First-principles data

We ran DFT-PBEsol on a (001) film of In (about 11 Å thick, with Al for the outermost In) (remark: doubtful: the k-mesh, or the interpolation on it, may be too coarse) and found that its D(E) averaged from about 0.2 eV below to about 0.2 eV above E_F is 0.450 states/eV per atom.

When the L12 Fe3Ge (111) surface (6.2 Å film) is calculated with DFT-PBEsol (remark: doubtful), the D(E) averaged from about 0.2 eV below to about 0.2 eV above E_F is 0.669 states/eV per atom and the spin polarization around the Fermi energy is -18.84 %.